Computed values

| compound | symmetry | theory | Cs 5p electron count per atom (filled states) | normalized first moment of the occupied Cs 5p projected density of states about the VBM [eV] | Cr 3d electron count per atom (filled states) | normalized first moment of the occupied Cr 3d projected density of states about the VBM [eV] | Cl 3p electron count per atom (filled states) | normalized first moment of the occupied Cl 3p projected density of states about the VBM [eV] |
|---|---|---|---|---|---|---|---|---|
| CsCrO3Cl | Pnma | r2SCAN meta-GGA | 6.0 | -5.47 | 4.0 | -3.19 | 5.4 | -1.69 |